First-principles data

Compound & Symmetry & Case & Method & Remark & Result & lab value \\
\hline
CsHSe & P-1 & - & r2SCAN & - & theoretical band gap 3.20 eV & - \\
rhombohedral Ga$_{3}$AlAs$_{2}$Sb$_{2}$ & R3m, rhombohedral & - & MACE-MPA-0 (machine-learned potential) & - & bulk modulus 52 GPa & - \\
Sr3Sc2O5S & P4/mmm & +2.25% biaxial strain in the (001) plane & PBEsol & without LO-TO splitting & highest zone-center phonon frequency 736 cm-1 & - \\
monoclinic YZn$_{2}$Si$_{2}$ & C2/m, monoclinic & - & vdW-DF3-opt2 & - & density of states within about 0.2 eV of the Fermi level 0.330 states/eV per atom & - \\
tetragonal LaIrGe$_{3}$ & I4mm, tetragonal & - & mBEEF & - & volume 19.5 Å³/atom & - \\
tetragonal TiAu$_{2}$ & I4/mmm, tetragonal & - & HISS & - & lowest optical phonon at the zone centre (negative if imaginary) 112.7 cm⁻¹ & - \\
hexagonal SiSn & P6$_{3}$mc, hexagonal & under biaxial strain of +2% in the (0001) plane & HSE06 & - & lattice constant a 4.331 Å; lattice constant c 27.56 Å; density 4.357 g/cm³; mean distance to the nearest neighbour 2.609 Å; shortest distance from Sn to its first shell of neighbours 2.604 Å; longest distance from Sn to its first shell of neighbours 2.637 Å & - \\
HP1-SiS$_{2}$ & P2$_{1}$/c, monoclinic & - & HSE06+BSE & - & binding energy of the lowest direct exciton 0.788 eV; energy of the lowest bright exciton 3.921 eV; refractive index at 589 nm with excitons 2.260 & - \\
Ba3CaTe4 & Cmmm & -1% biaxial strain in the (001) plane & r2SCAN & - & static dielectric constant 12.4 & - \\
Nb5Mo3 & P4/mmm & - & MACE-MPA-0 (machine-learned potential) & - & bulk modulus 217 GPa & - \\
monoclinic InAl$_{2}$ & C2/m, monoclinic & - & PBEsol & - & bulk modulus 59 GPa & - \\
orthorhombic SnO$_{2}$ & Pbca, orthorhombic & under biaxial strain of +1.5% in the (001) plane & HSE06 & - & theoretical band gap 2.45 eV & SnO2 (P42/mnm): band gap = 3.5 eV (n-type electrode) \\